Computed values

PBEsol+SOC gives RhNi3 [P6_3/mmc] a net magnetization of 0.8 Bohr magnetons per atom.

TM predicts that scheelite DyVO4 has a net magnetization of 0.8 Bohr magnetons per atom.

DFT-HSE06 gives the (100) surface of Co2Pt [C2/m] (15.4 Å film) a net magnetization of 1.6 Bohr magnetons per atom.

DFT-PBEsol predicts that the (100) surface of TbPd2Ge2 [I4/mmm] (4.2 Å film) has a net magnetization of 1.2 Bohr magnetons per atom.

DFT-PBEsol gives PdPtNi3 [Pm] a net magnetization of 0.5 Bohr magnetons per atom.

HISS predicts that Cs2K2OsO4 [C2/m] has a net magnetization of 0.2 Bohr magnetons per atom.

DFT-r2SCAN predicts that a (11-20)-oriented surface of Fe6Co [R-3] (10.5 Å thick film) has a net magnetization of 2.6 Bohr magnetons per atom.

r²SCAN+D3(BJ) predicts that a sheet of Hf2ZrV2Se10 [C2/m] (1 layer) has a net magnetization of 0.2 Bohr magnetons per atom.

DFT-PBEsol gives a (100)-cut slab of Pt2Pd2Sn (approximately 9 Å in thickness, {100}-oriented in the parent tetragonal frame, cobalt in place of the outermost palladium) a net magnetization of 0.3 Bohr magnetons per atom.

DFT-r2SCAN gives a (11-20)-oriented surface of KCrO2 [P6_3/mmc] (6.1 Å thick film) (remark: not the ground state) a net magnetization of 0.8 Bohr magnetons per atom.

HISS gives an ultrathin sheet of Mn2GeBr6 [C2/m] (2-layer slab) a net magnetization of 1.1 Bohr magnetons per atom.

DFT (LDA) predicts that CrFe2Ni5 [I4/mmm] (remark: doubtful) has a net magnetization of 0.6 Bohr magnetons per atom.